Computed values

HSE06 ΔSCF on r2SCAN geometries gives substitutional Ag on the Ga site in zinc blende GaAs (space group F-43m) (charge -2, atom: As with 3 Ga at 2.40 Å and 1 Ag at 2.51 Å, 2.5 Å from the defect) (remark: such values missed their lab check; one k-point can split like atoms by about 0.3 eV) a core-level As 3d binding-energy shift (relative to the perfect crystal) of -1.02 eV.